Simulation summary

Q: What does DD-PBE0 on HSE06 geometries give for a titanium–nitrogen defect pair (TiHf–NO) in o-HfO2 (space group Pca21) (charge 0, spin 1/2, on the O site with 3 Hf at a mean 2.10 Å, about C1 symmetry, nucleus: Hf with 6 O at 2.02 to 2.26 Å and 1 N at 2.26 Å, 2.26 Å from the atom with the most spin) (remark: hardly checked against measurements for such a metal; this charge is never the stable one; the electron may be partly the host's own; the isotropic part lacks core polarization)?
A: The A_iso(¹⁷⁷Hf) is -14.4 MHz and the ¹⁷⁷Hf dipolar HFC A_dip (A∥ = A_iso + 2A_dip) is -0.49 MHz.

Q: What does r²SCAN-D4//ωB97X-D3(BJ) give for the gas-phase ion-pair formation e⁻ + RhCp(vtms) → Rh(vtms)⁺ (rearranged) + Cp⁻ + e⁻ (vtms: vinyltrimethylsilane) (remark: not checked against measurements)?
A: The thermochemical threshold Eth(0 K) is 7.95 eV.

Q: What does DD-PBE0 on HSE06 geometries give for a potassium substitutional on gallium (KGa) in α-GaN (charge +1, spin 3/2, about Cs symmetry, nucleus: N with 3 Ga at 1.94 to 1.96 Å and 1 K at 2.36 Å, with the most spin, mean of 3 alike) (remark: a state with opposed spins is lower; the ground state is unsure)?
A: The a_iso(¹⁴N) is 9.10 MHz, the ¹⁴N anisotropic hyperfine constant b (A∥ = a + 2b) is 12.7 MHz, the quadrupolar coupling constant CQ for nitrogen-14 is 3.87 MHz and the integrated spin magnetization in the atom's Voronoi volume is 0.798 electrons.

Task: estimate the DD-PBE0 on HSE06 geometries result for Ga on Al's site next to Zn on Al's site in wurtzite AlN (space group P63mc) (charge 0, spin 1/2, about Cs symmetry, nucleus: Al with 4 N at 1.89 to 1.90 Å, 2.89 Å from the atom with the most spin).
Answer: ²⁷Al quadrupolar coupling constant 1.42 MHz and integrated spin magnetization in the atom's Voronoi volume -0.003 electrons

Q: What does r²SCAN+rVV10 give for a surface O atom (bonded to 3 Ti, and to Hf of the adsorbate; 1.2 Å below the adsorbate-free surface's top heavy atom) beside reacted Hf(NMe2)4 (split into C6H18HfN3 (on O and Ti) and C2H6N (on Ti)) on bare (110)-oriented surface of rutile-structured TiO2 (0.87 nm⁻² coverage) (remark: other products may be lower)?
A: The d_min(O–Ti) is 1.96 Å, the longest O–Ti bond length is 2.17 Å and the d(O–Hf_ads) is 2.29 Å.

Task: estimate the r²SCAN result for interstitial Ir in a-C:H (36 at.% H) (charge q = 0, average of all cells) (remark: the glass is a bond-switching model; charge or spin leaves the guest in some cells).
Answer: Bader charge of Ir in the initial-state minimum before the hop 0.38 e, total magnetic moment in the initial state of migration 1 μ_B, d_min(Ir–X), X = any atom, migration initial state 1.79 Å and E_strain(IS) of the amorphous host, migration 2.26 eV

Task: estimate the r²SCAN-D4/SMD//B3LYP-D4 result for NH2O⁻-mediated scission of the Si–Sb bond in SiH2(OH)–SbH2 in water (Si:Sb cluster model) (extra explicit waters: 3, etchant: 1 M, mechanism: associative) (remark: this method missed its lab check).
Answer: product-complex free energy at 25 °C, referenced to the free reactants -75.8 kJ/mol

Q: What does r²SCAN+rVV10 give for AlEt3 adsorbed on bare β-Si3N4(0001) (coverage 0.67 per nm², intact) (remark: the surface is metastable, as it has a lower form; at best metastable, as a reacted form is lower in r2SCAN+rVV10)?
A: The substrate deformation energy E_def,sub is 1.00 eV, the adsorbate contribution to the deformation energy is 3.93 eV, the interaction term of the adsorption energy, with adsorbate and surface in their deformed geometries is -9.26 eV and the nonlocal correlation contribution to the adsorption energy (dispersion) is -0.66 eV.

Task: estimate the HSE06 result for an iridium substitutional on barium (IrBa) in rhombohedral BaTiO3 (space group R3m) (remark: spin-orbit coupling matters here, and is left out; less sure for a partly filled d or f shell; a charge may not be stable; the host's gap is unsure).
Answer: ε(1+/0) − Ev 2.72 eV, Ec − ε(1+/0) 1.44 eV, ε(0/1−) − Ev 2.77 eV and Ec − ε(0/1−) 1.39 eV

Q: What does ωB97M-V/SMD//B3LYP-D4 with no outer waters give for [Co(H3SiO4)(OH)(H2O)4]+ in water (octahedral, singlet, ligand bound by 1 O, protonated at O ×3; ligand, in any protonation state: silicate)?
A: The IAO charge on Co is 1.48 e, the partial charge of the coordinated H3SiO4 group in the intrinsic atomic orbital basis is -0.65 e, the mean IAO charge of the aqua ligands is 0.17 e, the sum of IAO atomic charges over the OH ligand is -0.51 e and the most positive H atomic charge (IAO) is 0.444 e.

Task: estimate the r²SCAN on r²SCAN+rVV10 geometries result for the reaction Al-O + NH3 → Al-NH2 + H-O of one molecule with one Al-O bond in amorphous phase of Al2SiO5 (single site chosen for a low-energy TS and product: bond length 1.72 Å, Al under attack bound to 4 O, departing O bound to 2 Al with a bond angle of 169°) (remark: barely checked against measurements; a learned potential made the glass; other bonds change too; probably about 0.2 eV too low, to judge by coupled cluster on molecules; the search is unsure in glasses with a metal; the attacked bond doesn't fully break).
Answer: saddle-point energy (isolated molecule + pristine glass taken as zero) -0.12 eV

Task: estimate the ωB97X-D3(BJ) result for the transition state for the oxidative addition reaction MoBr4 + H2O → MoH(OH)Br4 in the gas phase (S = 0 pathway).
Answer: length of the breaking O–H bond 1.42 Å, MBO(O–H) for the breaking bond 0.32, interatomic distance R(Mo-O) of the incipient bond 2.04 Å, Mayer's bond order for the nascent molybdenum-oxygen bond 0.74, interatomic distance R(Mo-H) of the incipient bond 1.65 Å and Mayer's bond order for the nascent molybdenum-hydrogen bond 0.58

Task: estimate the r²SCAN result for a hydrogen–gold defect pair (H(i)–Au(Si)) in diamond cubic Si (space group Fd-3m) (lowest-energy configuration for each charge state).
Answer: P_min (q = -1, EF at VBM), lowest principal value of the elastic dipole tensor Pij (P > 0 for expansion) -1.1 eV, intermediate principal value of the elastic dipole tensor (positive = expansive) for charge state -1, Fermi level at the VBM 1.8 eV and highest elastic dipole principal value for the defect with charge -1, Fermi level at the top of the valence band (expansion positive) 8.3 eV

Task: estimate the rev-vdW-DF2 result for an ordered monolayer of the phosphonic acid C7H9O3P (R-PO(OH)2 → RPO3H* + H*, R = benzyl, H* on a surface anion) on bare monoclinic WO3(001) substrate (1-molecule cell, 1.84 molecules/nm²) (remark: not checked against measurements; protons moved, so the layer isn't quite the equation's product).
Answer: SAM formation energy per molecule vs the unfunctionalized surface and gas-phase precursor (negative if exothermic) -2.25 eV and ΔE_rxn per unit area (vs uncoated surface + gas, negative if exothermic) -4.2 eV/nm²

Q: What does DD-PBE0 on HSE06 geometries give for a chromium substitutional on lanthanum (CrLa) in A-La2O3 (charge +1, spin 1, about C3v symmetry, nucleus: O with 1 Cr at 1.82 Å and 3 La at 2.40 to 2.41 Å, 1.82 Å from the atom with the most spin)?
A: The ¹⁷O Fermi contact term is -0.18 MHz, the electron–nuclear dipolar coupling constant T for ¹⁷O (A∥ = A_iso + 2T) is 4.76 MHz, the ¹⁷O NQCC is -4.07 MHz and the integrated spin magnetization in the atom's Voronoi volume is 0.050 electrons.

Q: What does harmonic transition-state theory on rev-vdW-DF2 give for cyclo[CCH(O)CH2CH2CHCHCH2CH2]* + O* → cyclo[CCH(O)CH2CH2CCHCH2CH2]* + OH* on Rh(100) (remark: this method missed its lab check on barriers)?
A: The common logarithm of the rate constant of the forward reaction in s⁻¹ per site, at 200 °C and unit coverages is 2.2, the common logarithm of the rate constant of the forward reaction in s⁻¹ per site, at 300 °C and unit coverages is 4.1, the common logarithm of the rate constant of the forward reaction in s⁻¹ per site, at 400 °C and unit coverages is 5.4 and the log10(k_rev/s⁻¹) at 300 °C, per site at unit coverages is 1.2.